DFT results

crystal  space group  case  method  remark  result
Fe2 Na2 O1 Se2  No. 139  magnetic configuration: parallel  LDA  doubtful  volume 15.4 Å³/atom
Pd1 Ta1  No. 123  -  HSE06  -  bulk modulus 222 GPa
F6 Ir1 Na2  No. 162  under biaxial strain of +0.5% in the (0001) plane  HSE06  -  volume 13.6 Å³/atom
In2 S2 Se3  No. 8  -  r2SCAN+D3(BJ)  -  lattice constant a 12.53 Å; lattice constant b 3.826 Å; lattice constant c 9.081 Å; density 4.870 g/cm³; mean distance to the nearest neighbour 2.542 Å; β of the conventional cell 123.8 °
Al4 Ba1 O8 Sr1  No. 1  -  PBEsol  -  volume 14.3 Å³/atom
B19 TiPd  Pmma  -3.6% uniaxial strain along [100]  HSE06  -  calculated band gap 0.00 eV
Mg1 Pd1 Pt4 Sb1  No. 123  +1.5% equibiaxial strain in (001), other strain components zero  rev-vdW-DF2  -  density of states within about 0.2 eV of the Fermi level 0.398 states/eV per atom
Se7 Ta1 Y3  No. 63  -  MACE-MPA-0 (machine-learned potential)  -  formation energy -1.36 eV/atom
La1 P1 Se1 Sr1  No. 160  -  PBEsol  -  mean electron effective mass 0.35 m_e
P2TeSe8  C2/m  -  HSE06+D3  -  volume 31.3 Å³/atom
Ag1 Cl6 Rb1 Si1  No. 149  -  SevenNet-0+D3(BJ) (machine-learned potential)  -  lowest optical phonon at the zone centre (negative if imaginary) -26.24 cm⁻¹
F1 Ni1 O2  No. 20  -  r²SCAN  -  volume 9.3 Å³/atom
Cu1 S7 Sc3 Si1  No. 173  -  HSE06  doubtful: the k-points may have missed a band edge, or a crossing of bands  calculated band gap 2.61 eV
Co2 Mn1 Ni4 Pt1  No. 123  -  HSE06  -  calculated band gap 0.00 eV
MnFe5Ni6  Cmmm  -  PBEsol  -  volume 10.8 Å³/atom
Al1 As2 B4 P3  No. 160  -  PET-MAD-S 1.6 (machine-learned potential)  -  lowest optical phonon at the zone centre (negative if imaginary) 91.84 cm⁻¹
Al2 O6 Sn1 Zn1  No. 146  R3 configuration, 77% heteroatomic pairs  SevenNet-l3i5 (machine-learned potential)  -  volume 10.2 Å³/atom
Pd1 Tl6  No. 123  in the unit cell of PdIn₆  SOGGA  -  density of states within about 0.2 eV of the Fermi level 0.503 states/eV per atom
Al3 Ga2 P5  No. 8  -  r²SCAN  -  volume 20.4 Å³/atom
O3 Sr1  No. 113  -  HSE06  -  calculated band gap 4.70 eV
C₁₄H₂₄Ge₂  No. 12  P = 4 GPa  PET-MAD-S 1.6+D3(BJ) (machine-learned potential)  -  volume 8.1 Å³/atom
Ag1 B1 Cd1 Hg1 Se4  No. 82  -  vdW-DF-cx  -  calculated smallest direct gap 0.175 eV
Fe2 Mn1 Pd1 Pt2  No. 99  -  HSEsol  not the ground state  volume 14.1 Å³/atom
Br4 Cl2 Sn3  No. 164  -  rVV10  -  formation energy -1.11 eV/atom